Simulation summary

r²SCAN gives SrIrPtSn2(101) (space group P4/nmm) (top layer PtSn, then IrSn) a workfunction of 4.62 eV.
r²SCAN predicts that Mg3Ir3Si8(111) (space group F-43m) (top layer half a plane of Mg, then 3 Ir) has a workfunction of 4.10 eV.
r²SCAN gives La2Ir3PtAl4(001) (space group P-4m2) (top layer La, then Ir) a workfunction of 2.30 eV.
r²SCAN gives hexagonal MnSb(0001) (top layer half a plane of Mn, then Sb) a workfunction of 3.78 eV.
r²SCAN gives the (001) surface of TaGa2 (space group Cmcm) (ending in TaGa2 over TaGa2) a workfunction of 4.42 eV.
r²SCAN gives SrNi3Ge2(0001) (space group P6_3/mmc) (top layer Sr, then Ge) a workfunction of 3.42 eV.
r²SCAN predicts that Y3Mg3Ir2Pd(11-20) (space group P-62m) (top layer half a plane of Mg, then 2 Y) has a workfunction of 2.88 eV.
r²SCAN gives Sc2Zn3(021) (space group Cmcm) (top layer Zn, then Sc) a workfunction of 3.53 eV.
In experiments on HfB2 (P6/mmm), the work function is 3.85 eV. r²SCAN gives the (0001) surface of AlB2-type HfB2 (space group P6/mmm) (ending in Hf over 2 B) a workfunction of 4.73 eV.
r²SCAN gives LaPdTl(11-21) (space group P-62m) (top layer PdTl, then La) a workfunction of 3.62 eV.
In the lab, ZrAl3 (phase not stated) shows a work function of 3.31 eV (1400 K, approximate). r²SCAN gives tetragonal ZrAl3(101) (top layer half a plane of Al, then Al and Zr) a workfunction of 4.16 eV.
r²SCAN gives Nb6Sn5(011) (space group Immm) (top layer Nb, then Sn) a workfunction of 4.17 eV.
r²SCAN gives Nb2FeB2(110) (space group P4/mbm) (top layer half a plane of B, then Nb2B2) a workfunction of 4.66 eV.
r²SCAN predicts that EuCo2As2(001) (space group I4/mmm) (top layer As, then 2 Co) has a workfunction of 4.94 eV.
r2SCAN+rVV10 predicts that a (100)-oriented surface of Cu3O2(AsF6) (space group C2/m) (top layer 2 F, then F) has a workfunction of 5.99 eV.
r²SCAN predicts that the (101) surface of EuNbO3 (space group Imma) (ending in Eu2O2 over O) has a workfunction of 2.29 eV.
r2SCAN+rVV10 predicts that Ba4RhAuZn2(0001) (space group P-6m2) (top layer Ba, then AuZn) has a workfunction of 2.51 eV.
r²SCAN gives PrFeGe3(101) (space group I4mm) (top layer Pr, then Ge) a workfunction of 2.55 eV.
r²SCAN gives ScNi2Si2(103) (space group I4/mmm) (top layer Ni, then Si) a workfunction of 4.43 eV.
r²SCAN gives Heusler Ru2NbAl(111) (top layer half a plane of Ru, then Al) a workfunction of 4.58 eV.
r²SCAN predicts that LaB2C2(101) (space group P4/mbm) (top layer La, then BC) has a workfunction of 2.15 eV.
r²SCAN predicts that La3Co2B2N3(110) (space group I4/mmm) (top layer half a plane of Co, then La3B2N3) has a workfunction of 2.44 eV.
r²SCAN gives Ca6Ag3Ge5(001) (space group Cm) (top layer Ca, then Ag and Ge) a workfunction of 3.22 eV.
r²SCAN gives the (001) surface of GaV2O5 (space group P-1) (ending in half a plane of O over 2 O and GaVO2) a workfunction of 4.92 eV.
r²SCAN predicts that DyCuPb(10-12) (space group P6_3mc) (top layer Pb, then Dy2Cu) has a workfunction of 4.02 eV.
r²SCAN predicts that the (110) surface of LaNi2Al3 (space group Cmcm) (ending in Al over La) has a workfunction of 3.30 eV.
r²SCAN predicts that LaCr6S8(10-11) (space group R-3) (top layer half a plane of La, then S) has a workfunction of 3.53 eV.
r2SCAN+rVV10 predicts that the (10-1) surface of La6P5F (space group C2/m) (ending in La6P5F over La6P5F) has a workfunction of 2.80 eV.
r²SCAN predicts that the (001) surface of MgHfZrPd (space group P4mm) (ending in Zr over Hf) has a workfunction of 3.66 eV.
r²SCAN predicts that the (111) surface of Pd2MnIn (space group Fm-3m) (ending in Pd over In) has a workfunction of 4.37 eV.
r2SCAN+rVV10 gives La3HfBi5(10-10) (space group P6_3/mcm) (top layer La, then Bi) a workfunction of 3.36 eV.
r²SCAN predicts that LaRhIn(11-21) (space group P-62m) (top layer half a plane of RhIn, then 2 Rh) has a workfunction of 3.57 eV.